Computed values

* Sr2AgCu in #160: MACE-MPA-0 (machine-learned potential) heat of formation -0.16 eV per atom
* Ti2Co3Cu in #166: AM05 (remark: doubtful: it includes the strain energy of another functional's geometry) heat of formation -0.22 eV per atom